Calculations on a Nd4SmN4(31-2) slab (No. 12) with r²SCAN yield an E_surf of 0.87 J m-2. With r²SCAN, we obtain for a BiMg2VO6(201) slab (No. 63) an E_surf of 0.92 J m-2. Calculations on an Y2Cu2Cd(211) slab (No. 127) with r²SCAN yield an E_surf of 1.18 J m-2. With r²SCAN, we obtain for the (331) surface of Hf6Pt7Al16 (Fm-3m) an E_surf of 1.87 J m-2. With r²SCAN, we obtain for a RuAl4(101) slab (No. 114) an E_surf of 1.42 J m-2. Calculations on a La2ZnO4(100) slab (No. 138) with r²SCAN yield an E_surf of 0.99 J m-2. Calculations on a Mg8Hg3ZnSe12(10-1) slab (No. 1) with r²SCAN yield an E_surf of 0.40 J m-2. Calculations on an AgMg2InSe4(100) slab (No. 8) with r2SCAN+rVV10 (remark: may be polar) yield an E_surf of 0.56 J m-2. With r²SCAN, we obtain for a TiWB(170) slab (No. 63) an E_surf of 3.32 J m-2. With r²SCAN, we obtain for the (10-14) surface of dolomite-type BaTi(BO3)2 (R-3) an E_surf of 0.63 J m-2. Calculations on a Nb3Tc(110) slab (No. 225) with r²SCAN yield an E_surf of 2.54 J m-2. Calculations on a Zn15PbGe16As8P24(1-21) slab (No. 1) with r²SCAN yield an E_surf of 0.81 J m-2. With r2SCAN+rVV10, we obtain for a Zn3In2Te6(20-1) slab (No. 5) an E_surf of 0.43 J m-2. Calculations on an Y15Ag16SbSe32(11-1) slab (No. 1) with r²SCAN yield an E_surf of 0.53 J m-2. Calculations on a RaGe7N10(011) slab (No. 7) with r²SCAN (remark: may be polar) yield an E_surf of 1.44 J m-2. Calculations on a molybdenum dinitride(211) slab (No. 227) with r²SCAN (remark: may be polar) yield an E_surf of 1.10 J m-2.